DFT results

## ordered W$_{0.5}$Mo$_{0.5}$O$_{3}$ (Pm, no. 6)
rVV10 results
remark: doubtful
mean electron effective mass: 0.85 m_e